Task: estimate the vdW-DF2 result for monoclinic Si2GeO6 in C2, monoclinic ((001) biaxial strain, ε_∥ = -3%, ε_⊥ = 0) (remark: doubtful).
Answer: directionally averaged hole effective mass (harmonic mean) 4.667 m_e

Task: estimate the MACE-MPA-0 (machine-learned potential) result for hexagonal Fe2Pb in P63/mmc, hexagonal (remark: without LO-TO splitting).
Answer: highest phonon wavenumber at q = 0 (without LO–TO splitting) 194 cm⁻¹

Task: estimate the RPBE result for orthorhombic HfTa3NbC5 in Imm2, orthorhombic.
Answer: N(E) within ~0.2 eV of E_F 0.289 states/eV per atom

Task: estimate the DFT-LDA result for hexagonal IrCu in P-6m2, hexagonal (lattice parameters set to CoCu values).
Answer: N(E) within ~0.2 eV of E_F 0.868 states/eV per atom and Fermi velocity averaged over the Fermi surface 3.999 10⁵ m/s